Crystal & System & Theory & Remark & Bond length Xe-F [Å] & Bond length Xe-O (to the surface) [Å] & Height above the adsorbate-free surface's top heavy atom [Å] \\
\hline
dehydrated amorphous SiO$_2$ with strained, exposed Si sites and 1.4 free OH/nm² & Xe atom (in FXe; bonded to F, and to O of the surface) of reacted XeF2 (split into FXe (on O) and F (on Si)), coverage 0.69 per nm² & r²SCAN+rVV10 & one small patch, and a learned potential made the glass; the surface is metastable, as it has a lower form; other products may be lower & 2.05 & 2.03 & 0.4 \\